Calculations on K2PtTeSe (C2/m) with DFT-LDA yield an orientationally averaged effective hole mass (harmonic average) of 1.417 mₑ.

Calculations on a zinc substitutional on tungsten in D019 Co3W (25% Zn substitution) with PBEsol+SOC yield an average DOS within approximately ±0.4 eV of the Fermi level of 1.161 states/eV per atom, a net magnetic moment of the simulation cell (spin only) of 7.336 μ_B, a max. atomic spin moment m_s of 0.912 μ_B and a largest orbital moment magnitude on any atom of 0.061 μ_B.

Calculations on the neutral antimony vacancy (site 1 of 4) in As2Ga7PSb4 (Imm2) (relative to the pure elements, supercell of 28 atoms) with PBEsol+D3(BJ) (remark: doubtful: it includes the strain energy of another functional's geometry) yield a formation enthalpy of 2.9 eV.

With TASK, we obtain for CaHfK2Se4 (P2/m) a theoretical widest gap in the density of states around E_F of 1.984 eV and a theoretical E_LUMO − E_HOMO of 1.984 eV.

Calculations on a chlorine substitutional on nitrogen (site 3 of 3) in C3N6Y2 (C2/m) (8.33% Cl substitution) with GGA-PBEsol yield a theoretical widest gap in the density of states around E_F of 3.049 eV and a theoretical E_LUMO − E_HOMO of 3.049 eV.

Calculations on AlBaPdSi2 (I-4m2) with PBEsol+SOC yield an average DOS within approximately ±0.2 eV of the Fermi level of 0.276 states/eV per atom.

Calculations on Cd substituting for Al in BaCuZnAl (R3m) (1 in 8) with r²SCAN yield a lattice constant a of 4.377 Å, a c-axis length of 17.54 Å, a mean dopant-site bond length (CN = 6) of 2.631 Å and a ΔV_atom/V_atom of 1.012 %.

Calculations on an iridium substitutional on cobalt (next to 8 Co) in Co3Ga (Fm-3m) (on 1 of 24 sublattice sites) with WC yield an average DOS within approximately ±0.4 eV of the Fermi level of 1.209 states/eV per atom, a spin polarisation in the vicinity of the Fermi level of -63.58 % and a max. atomic spin moment m_s of 1.700 μ_B.